Calculated properties

- a-HfO$_{2}$ (6.7 OH/nm²), surface Hf atom (bonded to 6 O, and to O of the adsorbate; 3.2 Å below the adsorbate-free surface's top heavy atom) beside intact adsorbed SiMe3(OMe), surface coverage 0.84 nm⁻²: PBEsol ΔSCF on r2SCAN+rVV10 geometries (remark: its lab check passed, but had no case like this; one small patch, and a learned potential made the glass; less sure for a transition metal in a compound) binding energy offset of the hafnium 4f7/2 photoemission peak from the substrate's own peak 0.26 eV